## reaction IrCl(CO)3* → IrCl(CO)2* + CO* on Si-terminated IrSi(011) (axes b < a < c) precovered with 10.2 H per nm², lateral cell area: 1.57 nm²
RPBE//rev-vdW-DF2 results
remark: the layer rearranges into a higher form than its reference, and a lower one may exist
activation barrier from the adsorbed reactant: 0.00 eV
energy of the transition state relative to the gas-phase reactant: -0.49 eV
energy of the transition state less that on the clean surface, both relative to the gas: 1.07 eV

## gallium antimonide (GaSb) in F-43m, Be interstitial at the Ga-core 90° Shockley partial dislocation, Burgers vector 1/6⟨112⟩, line along ⟨110⟩, glide plane (111), core structure: glide set, with the double-period reconstruction, one defect per 17.3 Å of line
r2SCAN meta-GGA results
distance from Be to its nearest atom (at the core, charge 0): 2.44 Å
Löwdin charge of Be (at the core, charge 0): 1.30 e
distance of its best site from the core's centre (charge 0): 7.0 Å
excess Voronoi volume of its best site in the clean core (charge 0): -0.8 %

## amorphous In-Zn-O with In:Zn = 5:1, O atom (neighbours In at 2.06 Å (which has 6 O), In at 2.07 Å (5 O), In at 2.13 Å (5 O)), defect-free, melt-quenched sample 6, broadened by 1 eV, energy scale aligned to the experimental peak of ZnO
r²SCAN with half a core hole results
remark: not checked against measurements; a learned potential made the glass
peak cross-section of the O K-edge absorption (1st of 2 peaks): 0.96 Mb
peak cross-section of the O K-edge absorption (2nd of 2 peaks): 0.84 Mb

## MoCl5 precursor or reactant on an unpassivated β-Ga2O3(010) surface, coverage 0.73 per nm², reacted: split into MoCl3 (on O) and 2 × Cl (on Ga), 2 Mo-Cl bonds opened
HSE06-D3//r²SCAN+rVV10 results
remark: not checked against measurements; the surface is metastable, as it has a lower form; other products may be lower
reactive adsorption energy from the gas (negative if exothermic): -5.59 eV